Q: What does PBE+D3(BJ) give for Sc2BiSbSe4Te2 (space group Cm)?
A: The average interlayer distance d is 9.579 Å.